Simulation summary

[LAK] D019 Fe3Ge (P63/mmc, #194), substitutional Ru on the Ge site (Ru_Ge), 1 out of 6: electronic DOS in a window of about ±0.4 eV centered on the Fermi energy = 0.616 states/eV per atom, spin polarization around the Fermi energy = -43.95 %, net spin magnetic moment per cell = 49.76 Bohr magnetons, maximum site-projected spin moment = 2.874 Bohr magnetons
[DFT (r2SCAN)] tetragonal Ti-Ru-Cu compound Ti5Ru4Cu (P4/m, #83): electronic DOS in a window of about ±0.4 eV centered on the Fermi energy = 0.560 states/eV per atom
[hybrid DFT (HSE06)] trigonal Pt2Ge (platinum germanide) (P31m, #157), substitutional Ru on the Pt site (Ru_Pt) (11-fold site), 1 out of 18: electronic DOS in a window of about ±0.4 eV centered on the Fermi energy = 0.247 states/eV per atom
[DFT-PBEsol] cubic PdAgTl2Cl6 (palladium silver thallium chloride) (Fm-3m, #225), substitutional Pb on the Tl site (Pb_Tl), 1 out of 8: electronic DOS in a window of about ±0.4 eV centered on the Fermi energy = 0.242 states/eV per atom